{"compound": "Sc-Mg-In compound Sc2MgIn9", "space_group": "P4/mmm", "method": "DFT-r2SCAN", "imaginary dielectric function ε2 (interband only) at 3 eV": 15, "imaginary dielectric function ε2 (interband only) at 5 eV": 3.5}
{"compound": "Na3Y(BO3)2", "space_group": "P21/c", "method": "DFT-r2SCAN", "C44 [GPa]": 35.3, "C55 [GPa]": 23.5, "C66 [GPa]": 14.6, "C15 [GPa]": 13.6, "C25 [GPa]": -5.4, "C35 [GPa]": -11.1}
{"compound": "La-Ru-Zn compound La6Ru2Zn", "space_group": "C2/m", "method": "DFT-r2SCAN", "mean Bader atomic volume of lanthanum [Å3]": 29.4, "mean Bader atomic volume of ruthenium [Å3]": 26.4, "mean Bader atomic volume of zinc [Å3]": 35.4}
{"compound": "Sc4TeSe2", "space_group": "Cmcm", "method": "DFT-r2SCAN", "enthalpy of formation [eV per atom]": -1.37}
{"compound": "Cs3Cu2NpBr9", "space_group": "P-3m1", "method": "r²SCAN+U+rVV10", "E_hull [meV/atom]": 50, "D_calc [g/cm³]": 5.04}
{"compound": "Sc-Ga compound ScGa3", "space_group": "R-3m", "method": "DFT-r2SCAN", "ρλ along the worst axis [×10⁻¹⁶ Ω m²]": 20.2}
{"compound": "LaBiOSe2", "space_group": "P4/nmm", "method": "r²SCAN+rVV10", "Bi quadrupolar coupling constant CQ (absolute value) [MHz]": 458, "highest zero-field quadrupole resonance frequency of the Bi nuclei [MHz]": 76.3, "EFG tensor eigenvalue Vzz for O [×10²¹ V/m²]": 0.64, "O-site field-gradient asymmetry parameter": 0.00, "O quadrupolar coupling constant CQ (absolute value) [MHz]": 0.397, "highest zero-field quadrupole resonance frequency of the O nuclei [MHz]": 0.119}
{"compound": "C13H9ClO2", "space_group": "P-1", "method": "r²SCAN+rVV10 shifted to the HSE06 gap", "principal refractive index at 589 nm (axis inclined 13° to c)": 1.65, "principal refractive index at 589 nm (9° from a)": 1.89, "refractive index at 589 nm in a direction 26° from the b axis": 2.02}